Formula	Space group	Functional	Density of states within about 0.4 eV of the Fermi level [states/eV per atom]
BiGaSnTe	R3m	LDA	0.137